First-principles data

- a-InGaZnO$_4$, mean spectrum of 8 random O atoms, defect-free, quenched sample 4, 1 eV broadening, energy scale calibrated to ZnO's measured peak: r²SCAN with a full core hole (remark: not checked against measurements; a learned potential made the glass) peak cross-section of the O K-edge absorption (the only peak) 0.95 Mb